DFT results

tetragonal LuAg2O4 (I41/a) | MACE-MPA-0 (machine-learned potential) | formation energy: -1.50 eV/atom
orthorhombic CdHgSe2 (Imma) | r²SCAN+SOC (remark: doubtful: it includes the strain energy of another functional's geometry) | formation energy: -0.39 eV/atom
monoclinic Pt5Ni7 (P2) | GGA-PBEsol | formation energy: -0.06 eV/atom
hexagonal ScAl3C3 (P63/mmc) | GGA-PBEsol | formation energy: -0.38 eV/atom